Calculated properties

Compound  Space group  Theory  Remark  Result
CrVTe4  P2/m  r2SCAN+rVV10  -  states at Fermi level 0.23 per eV per atom
ZrFe2Cu  I4/mmm  r2SCAN  the magnetic order is undecided  net magnetic moment 0.00 μB/atom